First-principles data

Calculations on a neutral Sn-site vacancy (V$_{Sn}$) in SnPtGe [F-43m, No. 216] (24-atom supercell) with r2SCAN yield a DOS within ~0.4 eV of E$_{F}$ of 0.333 states/eV per atom.

With r2SCANh, we obtain for BaAg2GeS4 [I222] a theoretical widest gap in the density of states around E$_{F}$ of 1.681 eV and a theoretical energy of the lowest unoccupied state relative to the highest occupied state of 1.681 eV. Experiment gives BaAg2GeS4 (tetragonal, I-42m) a band gap of 2.12 eV.

Calculations on SrTe$_{3}$ [P-42$_{1}$m, No. 113] with r2SCAN yield a single-crystal elastic constant C13 of 13.58 GPa, a single-crystal elastic constant C33 of 55.81 GPa, a single-crystal elastic constant C44 of 16.04 GPa, a Poisson's ratio from the Hill-averaged bulk and shear moduli of 0.253, a longitudinal sound speed in the polycrystalline material of 3.039 km s⁻¹ and an isotropic aggregate V$_{S}$ of 1.748 km s⁻¹.

Calculations on a Sb-for-S substitution (Sb$_{S}$) (site 4 of 4) in MgCd$_{5}$S$_{6}$ [R3, No. 146] (16.7% Sb doping) with HSE06 yield a theoretical widest gap in the density of states around E$_{F}$ of 0.955 eV, a theoretical energy of the lowest unoccupied state relative to the highest occupied state of 0.000 eV, a net magnetic moment of the simulation cell (spin only) of 0.999 Bohr magnetons and a maximum site-projected spin moment of 0.421 Bohr magnetons.

Calculations on a (010)-oriented surface of MoSi$_{3}$C$_{4}$ [Cm, No. 8] (slab thickness = 7.7 Å) with HISS yield a DOS within ~0.2 eV of E$_{F}$ of 0.156 states/eV per atom.

Calculations on a Si-for-P substitution (Si$_{P}$) in B8 aluminum phosphide (1 out of 24) with r2SCAN+D3(BJ) yield a substitution energy E$_{sub}$ of 2.16 eV.

With HSE06, we obtain for the (110) surface of Zr2Ru3PdSi3 [Amm2] (7.1 Å film) a workfunction of 4.04 eV.

Calculations on a Rh-for-Pd substitution (Rh$_{Pd}$) (4-fold site) in palladium silicide [P31m, No. 157] (1 out of 18) with r2SCAN-L yield a DOS within ~0.4 eV of E$_{F}$ of 0.273 states/eV per atom.

Calculations on a two-dimensional crystal of Po$_{2}$Bi$_{2}$S [R-3m, No. 166] (2-layer) with HSEsol yield an IP of 5.15 eV.

Calculations on a Mg-for-Ir substitution (Mg$_{Ir}$) in A15 Ti$_{3}$Ir [Pm-3n, No. 223] (1 out of 8) with r2SCAN yield a substitution energy E$_{sub}$ of 3.32 eV.

With r2SCAN, we obtain for a (11-20)-oriented surface of HfZr$_{2}$TiN$_{4}$ [P3m1, No. 156] (slab thickness = 4.6 Å) a theoretical band gap of 0.00 eV.

With LDA+U, we obtain for Ge substituting for V in Mg3V2O8 [Cmce] (1 in 4) a net magnetic moment of the simulation cell (spin only) of 1 Bohr magnetons and a maximum site-projected spin moment of 0.295 Bohr magnetons.